Crystal & Symmetry & Method & Calculated energy band gap [eV] \\
\hline
Nb8Au & I4/mmm & HSE12s & 0.00 \\